{"formula": "wurtzite AlN with Ca on 8.33% of the cation sites and Zr on 8.33% of the cation sites", "case": "(0001) film at -2% biaxial strain, one quasi-random Al40Ca4Zr4N48 cell", "xc": "r2SCAN+rVV10", "remark": "this method missed its lab check", "electromechanical coupling coefficient k_t² [%]": 4.8}
{"formula": "4H-SiC(0001):H (1 H per top Si)", "case": "etch step (*C)3SiH + HF(g) + HF(g) → (*C)3SiF + HF(g) + H2(g) (HF replacing H, with a second HF as the proton's relay), 0.98 nm² supercell", "xc": "transition-state theory on HSE06-D3(BJ)//r2SCAN+rVV10 with a CCSD(T) cluster correction", "remark": "r2SCAN+rVV10 missed its lab check on barriers; on the hexagonally stacked one of this polytype's two terraces", "log₁₀[k(25 °C)/s⁻¹] for reaction from the adsorbed complex": -19.9, "log₁₀[k(250 °C)/s⁻¹] for reaction from the adsorbed complex": -6.9, "log₁₀[k(600 °C)/s⁻¹] for reaction from the adsorbed complex": -0.1}
{"formula": "the gas-phase dissociative ionization e⁻ + AlCl3(NCMe) → AlCl2(NCMe)⁺ + Cl + 2 e⁻", "case": "NCMe: acetonitrile", "xc": "B2GP-PLYP-D3(BJ)//ωB97X-D3(BJ)", "remark": "not checked against measurements", "Eth (thermochemical, 0 K) [eV]": 10.95}
{"formula": "amorphous indium gallium zinc oxide with an atomic ratio of In:Ga:Zn = 3:2:1", "case": "O atom (neighbours Ga at 1.82 Å (which has 4 O), In at 2.11 Å (6 O), In at 2.21 Å (4 O); 2.77 Å from the defect) at interstitial H (charge -1; as H on metal; nearest metals In at 1.7 Å, Zn at 2.8 Å, In at 3.1 Å, Ga at 3.2 Å and Ga at 3.2 Å)", "xc": "HSE06 on r2SCAN geometries", "remark": "such values missed their lab check; a learned potential made the glass; usually not the lowest form at this charge; the sign means little, as η is near 1", "C_Q (e²qQ/h) of ¹⁷O [MHz]": -3.95, "electric field gradient asymmetry parameter": 0.96}
{"formula": "amorphous oxide of In and Zn in the atomic ratio 1:3", "case": "O atom (neighbours Zn at 1.94 Å (which has 4 O), Zn at 2.00 Å (4 O), In at 2.12 Å (6 O), In at 2.15 Å (6 O)), undefected host, quenched structure no. 4", "xc": "r²SCAN", "remark": "not checked against measurements; a learned potential made the glass", "initial-state contribution to the O 1s binding energy shift from the average over O atoms in the defect-free film [eV]": 0.08}
{"formula": "nitrogen substituting for oxygen in amorphous gallium zinc oxide with Ga:Zn = 2:1", "case": "host O site with Ga/Zn/Zn/Ga neighbours originally at 1.94/1.97/1.98/2.13 Å", "xc": "r²SCAN", "remark": "a learned potential made the glass; not checked against measurements, and a related check on crystals missed; the RPA puts such levels lower in energy; one site in one model", "(+/−) thermodynamic transition level below the conduction band edge [eV]": 1.62}
{"formula": "fluorite-type AuGa₂", "case": "orientation-averaged, single crystal, diffuse surface scattering (p = 0)", "xc": "r2SCAN + SOC + a Boltzmann size-effect model", "remark": "not checked against measurements; its bulk resistivity comes from a calculation that missed its lab check", "resistivity at 295 K for a film thickness of 5 nm [μΩ cm]": 21.9, "resistivity at 295 K for a film thickness of 10 nm [μΩ cm]": 16.6, "resistivity at 295 K for a film thickness of 20 nm [μΩ cm]": 13.7, "resistivity at 295 K for a film thickness of 50 nm [μΩ cm]": 12.1}
{"formula": "aqueous [Te(C₃H₂O₄)(OH)₅]⁻ ion", "case": "octahedral, singlet, ligand bound by 1 carboxyl O; ligand, in any protonation state: malonate", "xc": "B3LYP-D4/C-PCM with no outer waters", "r(Te–O_carboxyl) [Å]": 2.078, "shortest Te–OH bond length [Å]": 1.935, "longest Te–OH bond [Å]": 1.972}